formula	space group	system	theory	remark	result
Mo2CoNiSi2	R3m	(11-20) surface, 7.7 Å film	HSE06	-	calculated band gap 0.00 eV
Fe₂Ni₃Pt₃	#98	neutral Fe monovacancy (VFe), 32-atom supercell, referenced to the pure elements	HSE06	doubtful: it includes the strain energy of another functional's geometry	defect formation energy 1.62 eV
Cd₃Mg₂Te₅(100) slab	#119	6.9 Å thin film	PBEsol	-	ionization potential 5.36 eV
Cu₁₂IrNi	#2	-	r2SCAN	-	density 10.35 g/cm³; mean distance to the nearest neighbour 2.517 Å; lattice constant a 4.393 Å; lattice constant b 5.091 Å; lattice constant c 8.030 Å; mean distance from Ni to its 12 nearest neighbours 2.542 Å
Pt₂Se₅Ta₂Te₃	#156	-	r2SCAN+D3(BJ)	-	density of states within about 0.4 eV of the Fermi level 0.395 states/eV per atom
hafnium triselenide	#11	vanadium substituting for Hf, site fraction 1/8	rVV10	-	lattice constant a 5.420 Å; lattice constant b 3.735 Å; lattice constant c 9.517 Å; mean distance from the doped site to its 8 nearest neighbours 2.682 Å; change in volume per atom -2.035 %
NbTa₅Ti₂	#139	neutral Nb-on-Ti antisite defect (NbTi), 32-atom supercell, referenced to the pure elements	r2SCAN	-	defect formation energy -0.28 eV
Ga₂MnNi₃(11-20) slab	#164	8.1 Å thin film	PBEsol	-	work function 4.84 eV
ZnAlAsS	R3m	(11-20) surface, 7.8 Å film	PBEsol	-	surface energy 0.61 J/m²
Ba₂CuZn(11-20) slab	#160	8.9 Å thin film	MACE-MPA-0 (machine-learned potential)	-	surface energy 0.38 J/m²
Be₂Te₃Zn(010) slab	#9	6.1 Å thin film	LDA	-	ionization potential 5.66 eV
CrRh4CuGa2	P4/mmm	Pb substituting for Ga (site 2 of 2), 1 in 8	PBEsol	-	lattice constant a 4.203 Å; lattice constant c 6.048 Å; mean distance from the doped site to its 8 nearest neighbours 2.685 Å; change in volume per atom 2.155 %